[PBEsol on r2SCAN+rVV10 geometries] isolated slab with 8 metal-atom layers built from bulk ferroelectric Pca21 Hf0.5Zr0.5O2 in the (011) orientation, polarized along c, alternating planes of hafnium and zirconium, F⁻ attached to the positive face and fluorine substituted for oxygen on the negative face, 2 of each per 37 Å² (remark: not checked against measurements): energy of the crystal that it was cut from relative to the bulk monoclinic (P21/c) phase = 55.2 meV per cation